DFT results

Within ωB97M-V//r2SCAN+rVV10, the reaction OH* + Si(nBu)(OH)3 → C4H11O3Si* + H2O (Si(nBu)(OH)3 = butyltrihydroxysilane) on amorphous SiO2 with 4.1 OH/nm² (simulation cell cross-section 1.45 nm²) (remark: r2SCAN+rVV10 missed its lab check on barriers; one patch of a glass that a learned potential made; the adsorbed and transition states count from slightly different forms of the surface; the reference surface relaxed to a lower form; the slab has a lower form) is found to have an activation barrier (from the adsorbed state) of 1.53 eV. The reaction GeH4(g) + H* → GeH3* + H2(g) (exchange with a surface group; the molecule's Ge atom gives one of its own H atoms to the leaving group, and takes the surface's) at a surface Si atom on H-covered Si(110) (1.25 nm² cell) was studied in HSE06-D3(BJ)//r2SCAN+rVV10 (remark: not checked against measurements), where its activation barrier (from the adsorbed state) equals 2.15 eV, its transition-state energy (relative to the separated reactants) equals 1.93 eV, its reverse barrier (from the adsorbed products) equals 2.31 eV and its overall barrier (largest rise from any state to a later one, desorption included) equals 2.15 eV. The ligand transfer F* + AlCl(CH3)2 → CH3* + AlFCl(CH3), which hands CH3 to a top In atom (originally bonded to 6 F) on InF3 (01-12) (1.17 nm^2 surface supercell) was studied in ωB97M-V//r2SCAN+rVV10 (remark: r2SCAN+rVV10 missed its lab check on barriers), where its activation barrier (from the adsorbed state) equals 0.37 eV, its transition-state energy (relative to the separated reactants) equals -1.76 eV, its reverse barrier (from the adsorbed products) equals 0.31 eV and its overall barrier (largest rise from any state to a later one, desorption included) equals 1.78 eV. The reaction SiCl4(g) → SiCl3* + Cl* (dissociative adsorption; SiCl3 goes to the Ge atom and Cl to the Si atom) at neighbouring atoms of two dimers in one row (bare Si and bare Ge) on H-terminated Si(001)-(2×1) except at the reaction site (periodic surface cell, 2.36 nm²) was studied in rev-vdW-DF2//r2SCAN+rVV10 (remark: r2SCAN+rVV10 missed its lab check on barriers), where its activation barrier (from the adsorbed state) equals 0.17 eV, its transition-state energy (relative to the separated reactants) equals -0.17 eV, its reverse barrier equals 2.27 eV and its overall barrier (largest rise from any state to a later one) equals 0.17 eV.